Calculated properties

Y2SeS2 (Immm) | r²SCAN+rVV10 shifted to the HSE06 gap | energy at which direct absorption first reaches 1 per micrometre: 3.13 eV | calculated offset of the absorption onset above the band gap: 0.45 eV | energy at which direct absorption first reaches 10 per micrometre: 3.55 eV | α at 589 nm (direct transitions only): 0.00 per μm | ideal PCE at 0.5 μm absorber thickness (direct transitions only): 2.6 %
CmTe2O5Br (I4/mmm) | r²SCAN+rVV10 shifted to the HSE06 gap | energy at which direct absorption first reaches 1 per micrometre: 3.68 eV | calculated offset of the absorption onset above the band gap: 0.07 eV | energy at which direct absorption first reaches 10 per micrometre: 4.03 eV | α at 589 nm (direct transitions only): 0.00 per μm | ideal PCE at 0.5 μm absorber thickness (direct transitions only): 0.6 %
TlVCl4 (I41/amd) | r²SCAN+U+rVV10 shifted to the HSE06 gap | energy at which direct absorption first reaches 1 per micrometre: 3.30 eV | calculated offset of the absorption onset above the band gap: 0.08 eV | energy at which direct absorption first reaches 10 per micrometre: 4.81 eV | α at 589 nm (direct transitions only): 0.00 per μm | ideal PCE at 0.5 μm absorber thickness (direct transitions only): 2.1 %
Pd(BF4)F (C2/c) | r²SCAN+rVV10 shifted to the HSE06 gap | energy at which direct absorption first reaches 1 per micrometre: 3.20 eV | calculated offset of the absorption onset above the band gap: 0.05 eV | energy at which direct absorption first reaches 10 per micrometre: 3.99 eV | α at 589 nm (direct transitions only): 0.00 per μm | ideal PCE at 0.5 μm absorber thickness (direct transitions only): 2.8 %